First-principles data

compound	system	theory	remark	absolute height of the 1st of 3 peaks in the oxygen K-edge absorption spectrum [Mb]	O K-edge XAS intensity at the top of peak 2 of 3 (as a cross section) [Mb]	oxygen K-edge X-ray absorption cross section at peak 3 of 3 [Mb]
a-InGaZnO (In:Ga:Zn = 4:1:1)	O atom (neighbours Zn at 1.98 Å (which has 4 O), In at 2.05 Å (6 O), In at 2.13 Å (5 O)), quenched, defect-free, sample ID 5, 1 eV broadening applied, energy calibrant: measured ZnO peak	r2SCAN with half a core hole	not checked against measurements; a learned potential made the glass	0.85	1.02	0.57